DFT-PBEsol predicts that AuMnNNi2 in P4/mmm has a net spin moment of 0.74 Bohr magnetons per atom.

DFT-PBEsol gives CrCuGa2Rh4 in P4/mmm (external pressure of 5 GPa) a net spin moment of 0.00 Bohr magnetons per atom.